First-principles data

gaseous HfCl3(OH), name: trichloro(hydroxo)hafnium by G0W0@ωB97X-D3(BJ)//ωB97X-D3(BJ) (remark: not checked against measurements) → binding energy of occupied level 7, counted from the highest, with levels of like energy grouped 13.8 eV, binding energy of occupied level 8, counted from the highest, with levels of like energy grouped 18.3 eV, binding energy of occupied level 9, counted from the highest, with levels of like energy grouped 24.7 eV, binding energy of occupied level 10, counted from the highest, with levels of like energy grouped 31.4 eV